rev-vdW-DF2 predicts that the elementary step HCOOH* → HCO* + OH* over Mo(110) in the presence of 7.1 preadsorbed CO species per nm² (1.12 nm² cell) (remark: this method missed its lab check on clean surfaces' barriers; any barrier to entering the layer is left out) has an energy of the transition state relative to the gas-phase reactant of -0.98 eV. r2SCAN ΔSCF on HSE06 geometries gives a Hf atom (bonded to 7 O at 1.99 to 2.61 Å and 1 F at 2.17 Å; bonded to the added F; 0.7 Å into the orthorhombic Hf0.5Zr0.5O2 from the interface) at an O vacancy with added F (charge +1; 0.7 Å into the orthorhombic Hf0.5Zr0.5O2 from the interface) in a stack of o-Hf0.5Zr0.5O2(100) on a-SiO2 (remark: atoms' shifts narrowly missed their lab check; one small model of the interface; the alloy is an ordered stand-in; the frozen core made Hf's shifts 21% too large in test molecules) a core-level Hf 4f binding-energy shift (relative to the same atom without the defect) of 0.74 eV. RPBE//rev-vdW-DF2 predicts that the reaction Al(N(CH3)2)2(iPr-amd)* → Al(N(CH3)2)2* + iPr-amd* on Al-terminated NiAl(100) (iPr-amd: N,N'-diisopropylacetamidinate) has an activation barrier from the adsorbed reactant of 0.44 eV and an energy of the transition state relative to the gas-phase reactant of 0.48 eV. r2SCAN meta-GGA predicts that F on O's site in amorphous InGaZnO4 (charge +1, as a fluoride ion, with F bonded to Ga at 1.91 Å, Zn at 2.29 Å, In at 2.50 Å) (remark: a learned potential made the glass) has a highest harmonic wavenumber of the defect's atoms, with the host held of 390 cm-1 and a Bader charge of that F of -0.81 e. PBEsol on rescaled r2SCAN geometries gives the S_i defect in WN [Pm-3m, No. 221] (S takes a site of N and pushes that atom out, under 1 bar each of H2S and H2, if no compound forms) (remark: not checked against measurements; the lowest interstitial has a host atom off its site, which may take a high barrier to reach; in the undisturbed crystal it would dissolve less, bind to vacancies more strongly and perhaps move faster) a log10 of the solubility in S atoms per host atom (100 °C) of -42.5, a log10 of the solubility in S atoms per host atom (400 °C) of -24.7 and a log10 of the solubility in S atoms per host atom (800 °C) of -16.2. LDA on r2SCAN+rVV10 geometries predicts that Sr_Hf–V_O complex at the 180° (100) domain wall in orthorhombic Pca2_1 Hf0.5Zr0.5O2 (with the tetragonal pattern reversed and the polar layers in register, cations ordered in planes that alternate along c, charge 0, defect at (0, 0, 0) and (0.25, -0.25, 0.25) of the non-polar parent's cell, 3-fold O site, one defect per 51 Å² of wall, wall moving with oxygen crossing the cation plane) (remark: not checked against measurements; the wall slides freely from some places; a well on the path isn't counted) has a highest overall climb for the wall to pass the defect (easier direction) of 1.273 eV and a highest overall climb for the wall to pass the defect (harder direction) of 1.292 eV. DFT (PBEsol) predicts that a cluster of 4 Sn atoms on the clean β-Si3N4(0001) surface (unreacted with the surface) (remark: the same calculation in r2SCAN+rVV10 missed its lab check; the surface is metastable, as it has a lower form) has an energy of the heaped or upright form less the flat-lying form of 1.17 eV. transition-state theory with Eckart tunneling on PBE0-D3(BJ)//ωB97X-D3(BJ) gives the metathesis reaction BBr(CH2CH3)2 + Zn(C2H5)2 → B(CH2CH3)3 + Zn(C2H5)Br in the gas phase (remark: not checked against measurements; overstated, as the saddle lies below the reactants) a log10 of the rate constant in cm³ molecule⁻¹ s⁻¹ (100 °C, high-pressure limit) of -16.4, a log10 of the rate constant in cm³ molecule⁻¹ s⁻¹ (200 °C, high-pressure limit) of -16.4, a log10 of the rate constant in cm³ molecule⁻¹ s⁻¹ (300 °C, high-pressure limit) of -16.4 and a log10 of the rate constant in cm³ molecule⁻¹ s⁻¹ (400 °C, high-pressure limit) of -16.3.